Computed values

[PBEsol] vanadium nickel silicide VNiSi in F-43m (remark: doubtful): N(E) within ~0.4 eV of EF = 0.998 states/eV per atom, spin polarization near the Fermi level = 63.92 %
[vdW-DF2] cobalt copper silicide CoCuSi2 in Pmc21: N(E) within ~0.4 eV of EF = 0.312 states/eV per atom
[PBE] molybdenum digermanide (MoGe2) in Pnma, V_{Mo} (q = 0), 24-atom supercell: N(E) within ~0.4 eV of EF = 0.264 states/eV per atom
[PBE] Cu3CdAl8 intermetallic in Cmmm: N(E) within ~0.4 eV of EF = 0.272 states/eV per atom
[LDA] Ga2PSb in P3m1, Te_{Sb}, 1/9 substitution (remark: doubtful): N(E) within ~0.4 eV of EF = 0.132 states/eV per atom
[PBE] TiVCo2Si2 in P21/m: N(E) within ~0.4 eV of EF = 0.792 states/eV per atom
[revPBE] Si3C2Ge in Pmm2, neutral Si vacancy (site 3 of 4), 24-atom cell: N(E) within ~0.4 eV of EF = 0.182 states/eV per atom
[PBEsol+U] NbMoAl6 intermetallic in P4/mmm, V_{Al} (q = 0) (next to 8 Al and 4 Nb), 32-atom supercell (remark: doubtful): N(E) within ~0.4 eV of EF = 0.189 states/eV per atom
[PBE] VAlBi in P3112: N(E) within ~0.4 eV of EF = 0.630 states/eV per atom, spin polarization near the Fermi level = 12.25 %, maximum atom-resolved spin moment = 0.748 μ_B
[PBE] titanium niobium nitride TiNbN2 in Pmm2, C_{N} (next to 4 Nb and 2 Ti), x_C = 12.5%: N(E) within ~0.4 eV of EF = 0.628 states/eV per atom
[LAK] hafnium niobium chromium nitride HfNbCrN3 in P3m1 (remark: doubtful): N(E) within ~0.4 eV of EF = 0.147 states/eV per atom
[PBE+D3(BJ)] HfZrSe2Te2 in P3m1, Bi_{Te} (next to 3 Zr), x_Bi = 25%: N(E) within ~0.4 eV of EF = 0.325 states/eV per atom